Crystal	System	Theory	Remark	Result
free-standing ZrO2 slab (parent phase: monoclinic P21/c, orientation: (010), cation layers: 6)	in-plane cell optimized, areas taken as A0 (as cut), no surface passivation	r²SCAN+rVV10	the same calculation in HSE06 missed its lab check; the k-mesh can miss a band edge	bulk-referenced ionization potential (average of the two surfaces) 8.06 eV
a free-standing (001) film of 6 cation layers cut from θ (C2/m) Al2O3	indexed on a 11.8 × 2.9 × 5.6 Å cell, 2×1 cell, with 2 HCl taken up on each face per 34 Å² cell	one-shot HSE06 on r²SCAN+rVV10 orbitals and geometries	not checked against measurements; sensitive to the arrangement of H; the k-mesh can miss a band edge	ionisation energy (mean of both faces) 6.79 eV; average electron affinity (EA) of the top and bottom surfaces 2.35 eV; calculated band gap (counting any surface states) 4.4 eV
slab model of the orthorhombic Pbcn Hf0.5Zr0.5O2 (010) surface (free-standing, 6 cation layers)	orientation given in the axes of a 4.9 × 5.7 × 5.2 Å cell, Hf planes alternating with Zr planes, 2 H2O per surface, in-plane cell area 26 Å²	HSE06 on r²SCAN+rVV10 geometries	not checked against measurements; it may have no barrier to the lower form; sensitive to the arrangement of H; only metastable; the k-mesh can miss a band edge	ionization potential (IP) at the face with the higher vacuum level 7.43 eV; IE (lower-E_vac face) 6.85 eV; electron affinity Eea of the termination with the higher vacuum energy 1.44 eV; EA (lower-vacuum-level face) 0.85 eV; calculated band gap (counting any surface states) 6.0 eV
free-standing HfO2 slab (parent phase: antipolar orthorhombic Pbca, orientation: (211), cation layers: 5)	lattice allowed to relax in the film plane, areas evaluated as cut, nothing adsorbed, axes of the 10.0 × 5.2 × 5.0 Å cell	r²SCAN+rVV10	the same calculation in HSE06 missed its lab check; the k-mesh can miss a band edge	bulk-referenced ionization potential (average of the two surfaces) 7.61 eV
cubic MgO (210) slab model (rock salt, Fm-3m, 14 cation layers, no substrate)	unpassivated	r²SCAN+rVV10	the same calculation in HSE06 missed its lab check; the k-mesh can miss a band edge	bulk-referenced ionization potential (average of the two surfaces) 5.61 eV
free-standing SnO2(100) thin film (rutile, P42/mnm, 5 cation layers)	unpassivated	one-shot HSE06 on r²SCAN+rVV10 orbitals and geometries	this method missed its lab check; the k-mesh can miss a band edge	bulk-referenced ionization potential (average of the two surfaces) 9.25 eV